dielectric-dependent PBE0 predicts that amorphous Ta0.6Zn0.4O1.63N0.18 on Ge (remark: a learned potential made the glass; this method failed its lab check) has a calculated insulator gap of 5.024 eV.
r2SCAN+rVV10 predicts that fcc Cu (100) on top of cubic ZnSe (100) (remark: this method failed a lab check: work of separation) has a work of separation of 1.63 J/m².
r2SCAN+rVV10 with HSE06 band edges gives I-42d AgAlSe2(101) on P-4m2 InGaP2(100) [zincblende (110)] a valence offset (film less substrate) of -0.15 eV and a conduction offset (film less substrate) of 0.38 eV.
r2SCAN+rVV10 with HSE06 band edges gives an orthorhombic YCuS₂ (101)/monoclinic Bi₂Se₃O₁₀ (100) heterostructure a valence offset (film less substrate) of 3.37 eV.
r2SCAN+rVV10 with HSE06 band edges gives a cubic Si (100)/tetragonal ZnP₂ (001) heterostructure a valence offset (film less substrate) of 0.95 eV and a conduction offset (film less substrate) of -0.06 eV.
r2SCAN+rVV10 predicts that antifluorite Ir₂P (110) on top of pyrochlore La₂Zr₂O₇ (110) has a shortest distance across of 2.07 Å and an interface dipole of 1.75 eV.
r2SCAN+rVV10 with HSE06 band edges predicts that a tetragonal CuAl₂ (211)/tetragonal SrCu₂O₂ (100) stack (remark: this method failed a lab check: a barrier's change between two metals on one substrate) has an electron barrier of 1.52 eV and a hole barrier of 1.57 eV.
HSE06 + SOC gives the junction between In₀.₈₇₅Al₀.₁₂₅As₀.₈₁₂₅P₀.₁₈₇₅ and InₓAl₁₋ₓAs (x = 0.6875), coherently strained to (001)-oriented GaAs₀.₂₅Sb₀.₇₅ an electron barrier from the first layer into the second of 0.159 eV, a hole barrier from the first layer into the second of 0.004 eV, a calculated first layer's gap of 0.751 eV and a calculated second layer's gap of 0.914 eV.
r2SCAN+rVV10 with HSE06 band edges predicts that Fm-3m Cu(100) on Pa-3 MgSe2(100) (remark: this method failed a lab check: a barrier's change between two metals on one substrate) has an electron barrier of 1.37 eV and a hole barrier of 1.29 eV.
a dielectric-dependent hybrid + SOC gives CaZrO3/KNbO3 on CaZrO3(001) (remark: this method failed a lab check: barrier for electrons) an electron barrier from the first layer into the second of -2.739 eV.
r2SCAN+rVV10 predicts that Cmcm SrSn(111) on Pnma Ca3SiO(100) has a shortest distance across of 2.93 Å and an interface dipole of 1.35 eV.
r2SCAN+rVV10 gives F-43m VFeSb(110) on Pm-3m ScF3(110) a work of separation of 1.20 J/m², a shortest distance across of 1.94 Å and an interface dipole of -1.61 eV.